## zinc blende MnO
r2SCAN+U results
volumetric mass density: 4.45 g/cm3
energy above the lowest-energy combination of other phases: -100 meV/atom
lab value: MnO (Fm-3m): density = 5.43 g/cm³ (293 K)